Calculated properties

## O vacancy close to the interface of polar 4H-SiC surfaces with nitrided SiO2, in amorphous SiO2, 2.3 Å from interface 2 (nitrided SiO2 on C-face 4H-SiC(000-1)), site bonded to 2 Si
HSE06 results
remark: one site in one model
net spin moment, q = +1: 1 μB
minimum Si–Si distance across the vacancy (q = +1): 4.04 Å
maximum on-site spin moment from Hirshfeld partitioning, on Si, charge state +1: 0.62 μB

## near-interface H interstitial in the m-HfO2(001)/a-SiO2 stack, 0.9 Å deep in the amorphous SiO2 measured from interface #1, number of bonds: 1 to O for charge +1 e, 1 to Si for charge -1 e
HSE06 results
remark: one site in one model
net spin moment, q = -1: 0.00 μB
distance from the H atom to its nearest bonded neighbor, Si, in the -1 charge state: 1.44 Å
IAO charge of the H atom, charge state -1: -0.18 e

## aluminum on gallium's site with extra fluorine near the interface of amorphous SiO2 on amorphous InGaZnO4, model 2, 2.3 Å deep in a-InGaZnO4, measured from interface 1
HSE06 results
remark: one site in one model; the passivant doesn't stay bonded at the defect
net spin moment, q = 0: 1 μB
maximum on-site spin moment from Hirshfeld partitioning, on O, charge state 0: 0.83 μB

## free-standing 2H-MoS2 monolayer with Mg at the Mo site
HSE06 results
remark: may be a broken-symmetry spin state; such sites, shapes and spins missed their lab check
overall spin moment when the charge is -2: 0.0 μB

## interstitial O near the interface of amorphous Al2O3 on amorphous InGaZnO4, 5.3 Å into the amorphous InGaZnO4 from interface 2, bonded to 1 Ga + 1 O + 1 Zn at charge +2, bonded to 1 Ga + 2 In at charge -2
HSE06 results
remark: one site in one model; the defect moves or rebonds away from this site; its depth differs with its charge
net spin moment, q = +2: 0.00 μB
shortest interatomic distance from the O atom to a bonded neighbor, O, charge state +2: 1.431 Å
IAO charge of the O atom, charge state +2: -0.52 e

## one O2 molecule on free-standing monolayer 1H-WSe2 with two Se vacancies, one in each face and as close as they can be, physisorbed
RPBE-D3(0) on r2SCAN+rVV10 geometries results
remark: the molecule can also react with the sheet
total spin magnetic moment: 2 μB

## V_O + N near the interface of a-Al2O3 on a-In3GaZn2O8, 0.4 Å deep in a-In3GaZn2O8, measured from interface 1
HSE06 results
remark: one site in one model
net spin moment, q = +1: 2 μB
distance from the N atom to its nearest bonded neighbor, Zn, in the +1 charge state: 2.021 Å
IAO charge of the N atom, charge state +1: -0.50 e
maximum on-site spin moment from Hirshfeld partitioning, on N, charge state +1: 1.61 μB

## Mg on In's site with added H near the interface of amorphous HfO2 on amorphous In3GaZn2O8, 3.2 Å into the amorphous In3GaZn2O8 from interface 1
HSE06 results
remark: one site in one model
net spin moment, q = 0: 0.00 μB

## near-interface oxygen vacancy in a-ZrO2/a-Al2O3, site with 1 Al and 3 Zr neighbors in amorphous ZrO2, 0.6 Å away from interface 2
HSE06 results
remark: one site in one model
net spin moment, q = +1: 1 μB
minimum Zr–Zr distance across the vacancy (q = +1): 3.16 Å
maximum on-site spin moment from Hirshfeld partitioning, on Zr, charge state +1: 0.38 μB

## a Ge dangling bond (backed by three Ge) with N in place of the Ge near the interface of Al2O3 on Ge(001), 0.3 Å into the Ge from interface 1, the upper (001) face of Ge against Al2O3
HSE06 results
remark: one site in one model
net spin moment, q = -2: 0.00 μB
distance from the N atom to its nearest bonded neighbor, Ge, in the -2 charge state: 1.889 Å
IAO charge of the N atom, charge state -2: -0.84 e

## an O vacancy near the interface of SiO2 on Si(110), 0.6 Å into the amorphous SiO2 from interface 2, at a site bonded to 2 Si
HSE06 results
remark: one site in one model
net spin moment, q = 0: 0.00 μB
minimum Si–Si distance across the vacancy (q = 0): 2.42 Å

## O vacancy near the interface of SiO2 on Si0.75Ge0.25(001) strained to Si, d = 0.2 Å from interface 2 into Si0.75Ge0.25, NN: 2 Si
HSE06 results
remark: one site in one model; a charge may be bound only by the small cell
net spin moment, q = +1: 1 μB
minimum Si–Si distance across the vacancy (q = +1): 3.58 Å
maximum on-site spin moment from Hirshfeld partitioning, on Si, charge state +1: 0.28 μB

## O-vacancy complex with 2 N in place of 2 neighboring O, near the interface between amorphous HfO2 and the amorphous InGa3Zn2O8 beneath it, 0.7 Å deep in a-InGa3Zn2O8, measured from interface 1
HSE06 results
remark: one site in one model
net spin moment, q = -1: 1 μB
maximum on-site spin moment from Hirshfeld partitioning, on Ga, charge state -1: 0.27 μB

## atomic sulfur (one atom) on a free-standing pristine two-layer sheet of hexagonal SiO2, TS geometry for crossing the membrane
rev-vdW-DF2 on r2SCAN+rVV10 geometries results
total spin magnetic moment: 2 μB

## V_O defect in the interface region of SiO2 on GaN(1-100), z = 2.2 Å into a-SiO2 (z = 0 at interface 2), bonding neighbors: 2 Si
HSE06 results
remark: one site in one model
net spin moment, q = +1: 1 μB
minimum Si–Si distance across the vacancy (q = +1): 2.76 Å
maximum on-site spin moment from Hirshfeld partitioning, on Si, charge state +1: 0.36 μB

## V_O + S near the interface of a-HfO2 on a-InGaZn4O7, 0.2 Å deep in a-HfO2, measured from interface 1
HSE06 results
remark: one site in one model
net spin moment, q = 0: 0.00 μB
distance from the S atom to its nearest bonded neighbor, Zn, in the 0 charge state: 2.268 Å
IAO charge of the S atom, charge state 0: -0.76 e